Calculated properties

compound, space group, theory, a-axis plasma energy ħω_p [eV], b-axis plasma frequency [eV], plasma energy along the c direction [eV], plasma frequency maximized over polarization directions [eV]
kotulskite (PdTe), P63/mmc, r²SCAN+rVV10, 5.08, 5.08, 6.46, 6.46
TlHfTe2, P-3m1, r²SCAN+rVV10, 4.01, 4.01, 3.19, 4.01
Ba2Bi4Cd3, No. 64, r²SCAN+rVV10, 4.43, 1.30, 1.74, 4.43
GaIn3Rh4, No. 229, r²SCAN+rVV10, 4.88, 4.88, 4.88, 4.88